Computed values

HSE06 ΔSCF on r2SCAN+rVV10 geometries predicts that a surface Zn atom (bonded to 4 O; 1.3 Å below the adsorbate-free surface's top heavy atom; one of 4 alike) beside reacted GaEt3 (split into C4H10Ga (on O) and C2H5 (on Zn)) on hydroxyl-covered wurtzite-type ZnO(0001) bearing 5.6 bridge-bonded OH groups per square nanometer (0.92 nm⁻² coverage) (remark: its lab check passed, but had no case like this; the slab has an unscreened polarization field; the slab's own field lowers the top's lines by roughly 0.2 eV against the substrate's; its calibration, in a metal, may not carry over; other products may be lower) has a Zn 2p3/2 binding energy (referenced to the vacuum level of the adsorbate-free surface, calibrated to one measured line) of 1024.54 eV.